Simulation summary

* O-deficient, Ba-doped monoclinic ZrO₂ (P21/c), 3.12% of cation sites holding Ba and 1.56% of O sites empty for charge neutrality, zero pressure, one Zr₃₁BaO₆₃ SQS: r²SCAN+rVV10 direction-averaged clamped-strain static permittivity 20.1, lowest principal static dielectric constant at constant strain 16.6, intermediate principal value of the clamped static dielectric tensor 21.5, largest eigenvalue of the static dielectric tensor at fixed strain 22.3
* isolated system of one neutral titanium atom and one neutral arsenic atom, lowest-lying state found, measured from the free-atom dissociation limit: scalar-relativistic LDA (remark: not checked against measurements) interatomic potential at 0.25 Å 7848.9 eV, interatomic potential at 0.3 Å 5097.4 eV, interatomic potential at 0.35 Å 3505.3 eV, interatomic potential at 0.4 Å 2494.8 eV, interatomic potential at 0.45 Å 1741.6 eV, interatomic potential at 0.5 Å 1239.7 eV
* Si(100)-(2×1), with one OH and one H on each dimer, and every OH on the same side of the row, band of the Si-H stretch of SiH bonded to three Si (2 modes per cell) at the reacting site before the step O-H* + MoO2Cl2 → O-MoO2Cl* + HCl, 1.2 nm² cell: r²SCAN+rVV10 mean length of the bonds involved in the stretch 1.494 Å, Cartesian harmonic force constant k coupling the two atoms along their bond 15.9 eV/Å²
* elementary step CH₃N(CH₃)CHCHN(CH₃)CH₃* + O* → CH₃N(CH₃)CHCN(CH₃)CH₃* + OH* on Co(0001): r²SCAN+rVV10//rev-vdW-DF2 (remark: the same calculation in rev-vdW-DF2 missed its lab check) energy barrier measured from the isolated adsorbed reactants 0.78 eV
* F on O's site in amorphous In-Ga-Zn oxide (In:Ga:Zn = 2:2:1), at an O site originally bonded to Ga at 1.83 Å, Zn at 1.99 Å, In at 2.18 Å, Fermi level at the conduction band minimum, against ½F2 and ½O2: HSE06 hybrid DFT (remark: a learned potential made the glass; not checked against measurements; one site in one model) E^f (q = +1) -1.34 eV, E^f (q = -1) 0.60 eV
* originally bare a-InGaZnO₄ slab with 6.0 S atoms/nm² substituted on O sites, 1.16 nm² surface cell: r²SCAN+rVV10 (remark: a rebuilt layer, which a real surface needn't reach; one patch of a glass that a learned potential made) valence band maximum of the slab's upper half relative to vacuum -6.77 eV, local LUMO energy in the slab's upper half (vacuum level as zero) -5.09 eV
* isolated system of one neutral cesium atom and one neutral lutetium atom, μ < 0 if Lu is δ−, lowest-energy electronic solution found: scalar-relativistic r²SCAN dipole moment function μ(R) at R = 1.5 Å -0.17 D, dipole moment function μ(R) at R = 1.6 Å -0.64 D, dipole moment function μ(R) at R = 1.8 Å -1.79 D, dipole moment function μ(R) at R = 2 Å -2.40 D, dipole moment function μ(R) at R = 2.2 Å -3.15 D, dipole moment function μ(R) at R = 2.4 Å -4.15 D
* rutile TiO2 with 2 La for Ti and 1 O vacancy in 8 formula units, lowest arrangement found, (110) film at 0% biaxial strain, space group P1: r²SCAN+rVV10 (remark: not checked against measurements; the rutile cell is partly reconstructed; for one orientation of the dopants) ΔE_strain relative to the unstrained structure 0.0 meV per formula unit, mean biaxial stress (negative if compressive) 0.0 GPa
* IrAl-on-IrAl(110) atomic layer deposition (thermal, Al/Ir-terminated substrate, Ir(C5H7O2)3 → AlI₃ → H₂), doses: 10 Pa for 2 s then 100 Pa for 10 s then 100 Pa for 10 s, with 5 s purges, acac: acetylacetonate: a mean-field microkinetic model on r²SCAN+rVV10//rev-vdW-DF2 (worse than guessing on published processes) (remark: this model missed its lab check; the model has no sink for the precursor's carbon, so any that stays limits growth; no growth of IrAl, with solid Al2O3 favoured; that may be false, as this functional puts deposition too far uphill) net growth per cycle of aluminum at a deposition temperature of 100 °C 0.00 atoms/nm², net growth per cycle of iridium at a deposition temperature of 100 °C 0.00 atoms/nm², net growth per cycle of aluminum at a deposition temperature of 200 °C 0.00 atoms/nm², net growth per cycle of iridium at a deposition temperature of 200 °C 0.00 atoms/nm²
* α-cristobalite SiO2(101) with 4.9 single silanols per nm², O atom (in C3H7AlO; bonded to C and Al; accepting an H bond from O) of the adsorbed product of the step O-AlMe(OiPr)* + H → O-Al(OiPr)* + CH4 (earlier: AlMe2(OiPr) monomer binds at O-H and loses Me as CH4), coverage 0.61 per nm²: r²SCAN on r²SCAN+rVV10 geometries (remark: the product may have lower forms) Q_Bader of O (ground state) -1.37 e, Q_Bader of O (final state, incl. core-hole charge) -0.80 e, screening electrons gained by the adsorbate with the core hole (Bader count, which overstates charge transfer) 0.15
* NiAl [Pm-3m], dissolved Pd, rich limits set by the pure elements or spontaneous vacancies, ignoring other compounds: PBEsol on r²SCAN geometries (remark: the same calculation in r2SCAN missed its lab check; this route is in doubt) equilibrium activation energy for diffusion by the Ni vacancy mechanism, relative to its most stable site (Ni-rich limit) 3.97 eV, equilibrium activation energy for diffusion by the Al vacancy mechanism, relative to its most stable site (Ni-rich limit) 2.90 eV, equilibrium activation energy for diffusion by the Ni vacancy mechanism, relative to its most stable site (Al-rich limit) 2.59 eV, equilibrium activation energy for diffusion by the Al vacancy mechanism, relative to its most stable site (Al-rich limit) 5.99 eV
* gas-phase reaction Ge(NEtMe)2 → GeH(NEtMe) + MeN=CHMe: r²SCAN-D4//PBE0-D3(BJ) (remark: not checked against measurements) enthalpy of activation at 298 K (one step) 133.2 kJ mol⁻¹
* clean W(110), reaction AlCl3 → AlCl2* + Cl* at a full inhibitor layer of butanethiol (bound by BuSH → C4H9* + S* + ½ H2; 2.7 per nm²), surface cell area 1.48 nm², p = 10 Pa: transition-state theory on optB88-vdW//r²SCAN+rVV10 (remark: not checked against measurements; an unconfirmed saddle; the inhibitors move aside, over an unknown barrier; the product can fall back, so it assumes a further step that takes 1 s; with estimated vibrations) log10(net TOF / s⁻¹) at 150 °C, without competing reactions 1.3, log10(net TOF / s⁻¹) at 250 °C, without competing reactions 1.1, log10(net TOF / s⁻¹) at 350 °C, without competing reactions 0.9
* amorphous oxide of In and Zn in the atomic ratio 1:2, O atom (bonded to 4 In; 3.11 Å from the defect) at interstitial H (charge -1; as a hydroxyl; nearest metals In at 2.6 Å, Zn at 2.7 Å, In at 2.8 Å, Zn at 2.8 Å and Zn at 2.9 Å): LAK on r²SCAN geometries (remark: such values missed their lab check; a learned potential made the glass; metals trap two of the electrons, and in HSE06 such forms are almost never as stable as charge +1; includes a lasting rearrangement of the glass) ¹⁷O quadrupolar coupling constant C_Q -1.90 MHz
* amorphous In-Ga-Zn oxide (In:Ga:Zn = 2:1:3), Ga atom (neighbours O at 1.81, 1.84 and 1.86 Å; nearest metal Zn at 2.86 Å; 3.67 Å from the defect) with the most spin in its sphere at an O vacancy holding one H (charge 0; as H on metal; the missing O was bonded to 1 In and 3 Zn; nearest metals Zn at 1.9 Å, Zn at 2.2 Å, In at 2.2 Å, Zn at 2.4 Å and Zn at 3.2 Å): HSE06 on r²SCAN geometries (remark: a learned potential made the glass; it may ionize in a larger cell; this form is never the stable one in HSE06) s-channel spin population in the atom's projector augmented-wave sphere 0.084 electrons, atomic p spin population (PAW sphere) 0.093 electrons, local d spin magnetization in the PAW sphere 0.018 electrons
* amorphous oxide of Ga and Zn in the atomic ratio 2:1, Ga atom (bonded to 4 O at 1.80 to 1.87 Å) (the lower in coupling of 2 such), melt-quench model no. 1, without defects: r²SCAN with semicore states (remark: such values missed their lab check; a learned potential made the glass) NQCC C_Q for Ga-71 -14.8 MHz